crystal & space group & theory & result \\
\hline
MgLaZn2In & I-4m2 & PET-MAD-S 1.6 (machine-learned potential) & GH 27.47 GPa; Young's modulus E in the Hill approximation 71.97 GPa; c11 87.95 GPa; c12 51.85 GPa; c13 50.61 GPa; c33 86.06 GPa \\
HfZrN2 & C2/m & SevenNet-0 (machine-learned potential) & GH 106.6 GPa; Young's modulus E in the Hill approximation 281.1 GPa; Poisson's ratio (Voigt–Reuss–Hill average) 0.319; longitudinal wave velocity of the polycrystalline aggregate 6.233 km/s; polycrystalline transverse sound velocity 3.216 km/s; Debye temperature from elastic constants 468.3 K \\
LaRhGa & P4/nmm & PET-MAD-S 1.6 (machine-learned potential) & GH 27.58 GPa; Young's modulus E in the Hill approximation 69.84 GPa; c11 99.76 GPa; c12 43.78 GPa; c13 29.31 GPa; c33 61.73 GPa \\
ordered Mg0.5Cd0.5Se0.5Te0.5 & Cc & PET-MAD-S 1.6 (machine-learned potential) & GH 15.25 GPa; Young's modulus E in the Hill approximation 40.77 GPa; Poisson's ratio (Voigt–Reuss–Hill average) 0.337; longitudinal wave velocity of the polycrystalline aggregate 3.658 km/s; polycrystalline transverse sound velocity 1.815 km/s; Debye temperature from elastic constants 193.5 K \\
Ti2NiPd5 & I4/mmm & MACE-MPA-0 (machine-learned potential) & GH 96.41 GPa; Young's modulus E in the Hill approximation 247.5 GPa; highest zone-center phonon frequency of the computed cell 250.5 cm-1; ΔE_mix vs. Pm-3m TiPd3 and Pm-3m TiNi3 28.48 meV atom⁻¹; Poisson's ratio (Voigt–Reuss–Hill average) 0.284; longitudinal wave velocity of the polycrystalline aggregate 5.728 km/s \\
Ti2N2O & Cmc2_1 & SevenNet-l3i5 (machine-learned potential) & GH 20.51 GPa; Young's modulus E in the Hill approximation 57.42 GPa; Poisson's ratio (Voigt–Reuss–Hill average) 0.400; longitudinal wave velocity of the polycrystalline aggregate 6.668 km/s; polycrystalline transverse sound velocity 2.722 km/s; Debye temperature from elastic constants 358.4 K \\
BaLaTe2 & R-3m & MACE-MPA-0 (machine-learned potential) & GH 22.90 GPa; Young's modulus E in the Hill approximation 58.13 GPa; c11 71.51 GPa; c12 21.72 GPa; c13 33.59 GPa; c33 57.45 GPa \\
Mn6Fe3CoNi2 & Cm & MEAM (force field) & GH 49.86 GPa; Young's modulus E in the Hill approximation 135.5 GPa; highest zone-center phonon frequency of the computed cell 258.3 cm-1; ΔE_mix vs. Cm Mn2FeNi and Cm Mn2FeCo 0.296 meV atom⁻¹; Poisson's ratio (Voigt–Reuss–Hill average) 0.359; longitudinal wave velocity of the polycrystalline aggregate 5.366 km/s \\